DFT results

SevenNet-0 (machine-learned potential) gives CsCuC2 in P4/mmm an elastic constant C44 of 1.79 GPa and a Poisson's ratio (Hill average) of 0.260. hybrid DFT (HSE06) predicts that Co₂Mo₃Ni₂Ta in Fmm2, #42 (remark: doubtful: the k-mesh, or the interpolation on it, may be too coarse) has a density of states within about 0.2 eV of the Fermi level of 0.521 states/eV per atom.